Calculated properties

La6Ir3Ga (P21/m)
functional: r2SCAN
density of states at the Fermi level with spin-orbit coupling: 0.61 per eV per atom

YbFe(OH)2Cl2 (No. 8)
functional: r2SCAN+U+rVV10
density of states at the Fermi level with spin-orbit coupling: 0.93 per eV per atom

V2Fe3Pt3 (No. 47)
functional: r2SCAN
density of states at the Fermi level with spin-orbit coupling: 0.53 per eV per atom
atomization energy per atom with SOC: 5.23 eV/atom

Hf2Rh3In (P-3m1)
functional: r2SCAN
density of states at the Fermi level with spin-orbit coupling: 0.75 per eV per atom

La8Ga2Sb (No. 12)
functional: r2SCAN
density of states at the Fermi level with spin-orbit coupling: 0.96 per eV per atom

DyIr3B2 (No. 191)
functional: r2SCAN
density of states at the Fermi level with spin-orbit coupling: 0.31 per eV per atom

TaNbVW (F-43m)
functional: r2SCAN
density of states at the Fermi level with spin-orbit coupling: 0.82 per eV per atom
atomization energy per atom with SOC: 6.56 eV/atom

Ti2Co2Pt (No. 63)
functional: r2SCAN
density of states at the Fermi level with spin-orbit coupling: 0.42 per eV per atom
atomization energy per atom with SOC: 5.25 eV/atom